DFT results

At the one-shot HSE06 on r2SCAN+rVV10 orbitals and geometries level, a free-standing (110) slab of tetragonal (P42/nmc) ZrO₂ with 6 cation layers (orientation given for a 3.6 × 3.6 × 5.2 Å bulk cell, each surface with 1 NH in place of 1 O per 26 Å²) (remark: not checked against measurements; it may have no barrier to the lower form; sensitive to the arrangement of H; only metastable; the k-mesh can miss a band edge) shows an electron affinity (from the bulk band edge, mean of both faces) of 2.06 eV. According to one-shot HSE06 on r2SCAN+rVV10 orbitals and geometries, a freestanding (010)-oriented Hf₀.₅Zr₀.₅O₂ thin film 6 cation layers thick, cut from the ferroelectric orthorhombic Pca2_1 phase ([001] polar axis, layer-by-layer Hf/Zr ordering, adsorbate-free (2×1) cell) (remark: not checked against measurements; the k-mesh can miss a band edge) has an electron affinity (from the bulk band edge, mean of both faces) of 3.35 eV. According to HSE06 on r2SCAN+rVV10 geometries, a free-standing (101) film of 5 cation layers cut from monoclinic (P21/c) HfO2 (bare) (remark: not checked against measurements; the k-mesh can miss a band edge) has an electron affinity (from the bulk band edge, face with the higher vacuum level) of 2.47 eV and an electron affinity (from the bulk band edge, face with the lower vacuum level) of 1.71 eV.